Computed values

## TiN(111) fully covered by NH groups sitting where the next N atoms would be, reaction N-H* + MoF6 → N-MoF5* + HF, surface cell area 0.93 nm²
r2SCAN+rVV10 results
remark: this method missed its lab check on barriers; crowded by its periodic images; the adsorbed molecule is an ion
activation barrier relative to the adsorbed state: 1.65 eV

## amorphous HfO₂ with 6.7 OH per 100 Å² of surface, reaction C6H5FN* + H* → FC6H4NH2 at a full inhibitor layer of FC6H4NH2 (bound by FC6H4NH2 + OH* → C6H5NF* + H2O; 3.3 per nm²), surface cell area 1.19 nm²
rev-vdW-DF2//r2SCAN+rVV10 results
remark: r2SCAN+rVV10 missed its lab check on layers' densities and losses; one patch of a glass that a learned potential made
reaction barrier: 1.02 eV
reaction energy before product desorption: 0.57 eV
reaction energy with products at infinite separation: 1.41 eV
energy required to desorb the gaseous product: 0.85 eV